amorphous SiO2 surface model (OH coverage = 4.1 nm⁻²), band of the bend of CH bonded to two C and Hf (mixed with the C-C stretch of CH bonded to two C and Hf; the highest in wavenumber of 6 such; 2 modes per cell) at the reacting site after the step O-H* + (O)2Hf(C5H5)(NMe2)* → (O)3Hf(C5H5)* + HNMe2 (earlier: HfCp(NMe2)3 binds at O-H and loses NMe2 as HNMe2, then the grafted group loses NMe2 as HNMe2 to another O-H), simulation cell of 1.5 nm² / rev-vdW-DF2 (remark: not checked against measurements; one small patch, and a learned potential made the glass; the product may have lower forms) / integrated IR absorption intensity per cell, polarised along the surface normal 0.1 km/mol